| compound | space group | system | theory | remark | energy relative to the P3m1 order with 9% unlike pairs [meV/atom] |
|---|---|---|---|---|---|
| MoV2TiN4 | P-3m1 | P-3m1 ordering, 9% unlike pairs | TPSS | doubtful: it includes the strain energy of another functional's geometry | 4.130 |
| VTaNb2N4 | P-6m2 | P-6m2 order with 18% unlike pairs | LAK | doubtful: it includes the strain energy of another functional's geometry | 0.460 |